## Pt7Cu4 (space group #2)
MEAM (force field) results
shear modulus (VRH average): 50.28 GPa
VRH-averaged elastic modulus E: 139.9 GPa
ν_VRH: 0.392
longitudinal wave speed c_L in a polycrystal: 4.029 km s⁻¹
transverse sound velocity v_t of the polycrystalline aggregate: 1.702 km s⁻¹
Debye temperature (elastic): 237.2 K